HfSnO4 (Pmc21), on the lattice of HfTiO4 by PBE+U (remark: doubtful) => reciprocal of the direction-averaged inverse hole effective mass 5.518 m_0
pyrite-type SnO2 (No. 205) by DFT-PBEsol (remark: doubtful) => reciprocal of the direction-averaged inverse hole effective mass 2.850 m_0
PbCdS2 (No. 160) by SCAN => reciprocal of the direction-averaged inverse hole effective mass 0.908 m_0
ordered LiCl0.8Br0.2 (No. 139), P = 4 GPa by PW91 => reciprocal of the direction-averaged inverse hole effective mass 0.910 m_0
ordered Hf0.75Zr0.25Se2 (No. 12), biaxially strained by +2% in the (100) plane by r2SCAN+D3(BJ) => reciprocal of the direction-averaged inverse hole effective mass 0.562 m_0, energy difference ΔE with respect to the unstrained lattice 8.622 meV/atom, ⟨σ∥⟩ (tension positive) 2.715 GPa
PbSc2ZrO6 (I-42m) by DFT-PBE => reciprocal of the direction-averaged inverse hole effective mass 1.380 m_0
ordered Sn0.5Ge0.5O2 (No. 31) by DFT-PBE => reciprocal of the direction-averaged inverse hole effective mass 1.516 m_0
Sn3SSeTe (No. 156) by r2SCAN+rVV10 (remark: doubtful) => reciprocal of the direction-averaged inverse hole effective mass 0.199 m_0